Computed values

| formula | system | method | remark | result |
|---|---|---|---|---|
| polar orthorhombic ZrO2 (space group 29) with cation-site Be at 3.12% and compensating O vacancies on 1.56% of the O sublattice | (111) film, εxx = εyy = +2%, single SQS cell (Zr31BeO63) | r2SCAN+rVV10 | - | average dynamical charge of Be, Born (transverse) 1.97 e; average dynamical charge of Zr, Born (transverse) 5.35 e; average dynamical charge of O, Born (transverse) -2.66 e |
| tetragonal (P42/nmc) Hf0.5Zr0.5O2 with Be on 3.12% of the cation sites and compensating vacancies on 1.56% of the O sites | clamped to the polar phase's (111) plane at 0% biaxial strain, in its own lowest orientation, one quasi-random Zr16Hf15BeO63 cell | r2SCAN+rVV10 | the tetragonal cell is distorted, and is tetragonal only on average | average dynamical charge of Be, Born (transverse) 2.03 e; average dynamical charge of Hf, Born (transverse) 5.23 e; average dynamical charge of Zr, Born (transverse) 5.34 e; average dynamical charge of O, Born (transverse) -2.63 e |